HSE run on 2H-moly disulfide, interstitial W atom (W_i) (remark: a lower state may be missing; spin-orbit coupling matters here, and is left out; less sure for a partly filled d or f shell; a charge may not be stable; this method missed its lab check) finished: transition level above valence band (+2/+1) = 0.78 eV, transition level below conduction band (+2/+1) = 0.66 eV, transition level above valence band (+1/0) = 0.99 eV, transition level below conduction band (+1/0) = 0.46 eV, transition level above valence band (0/-1) = 1.20 eV, transition level below conduction band (0/-1) = 0.25 eV
HSE run on monoclinic hafnium(IV) oxide, interstitial B atom (B_i), charge -2, spin 1/2, about C1 symmetry, nucleus: Hf with 7 O at 2.12 to 2.34 Å and 1 B at 2.26 Å, 2.26 Å from the atom with the most spin (remark: hardly checked against measurements for such a metal; this charge is never the stable one; the orbital term is left out, and may be large; the isotropic part lacks core polarization) finished: principal ¹⁷⁷Hf hyperfine value (smallest in size) = 8.17 MHz, principal ¹⁷⁷Hf hyperfine value (middle in size) = 9.66 MHz, principal ¹⁷⁷Hf hyperfine value (largest in size) = 16.8 MHz
r²SCAN+rVV10 run on polar orthorhombic Hf0.5Zr0.5O2 (space group Pca2_1) with 6.25% of the cations replaced by Sc and 3.12% of the anions replaced by F, no applied stress, one quasirandom Hf15Zr15Sc2O62F2 supercell, lowest-energy route found for polarity inversion of 32 f.u., path unconstrained finished: volume per cation site (at the transition state) = 33.22 Å³, computed band gap (at the transition state) = 4.6 eV
RPBE run on diffusion of the Sc vacancy along the coincidence interface of Al3Sc(111) with Si-terminated 3C-SiC(111), matched at 4:13 surface cells, rotated by 13.9°, SiC strained by 4.1% and 4.1% (remark: the same calculation in r2SCAN missed its lab check; an idealized interface) finished: segregation energy from the same defect in bulk Al3Sc (negative if bound) = -0.39 eV